First-principles data

Ge4Si3 (R3m), -1.2% biaxial strain in the (0001) plane
functional: DFT-PBEsol
remark: doubtful: the gap is so narrow that the bands may be inverted
mean electron mass: 0.25 m_e